Simulation summary

formula, space group, theory, formation enthalpy [eV/atom]
Cr1 O6 V3, No. 206, r²SCAN, -2.58
Mn1 Na2 Se4 Si1, No. 82, r²SCAN, -0.98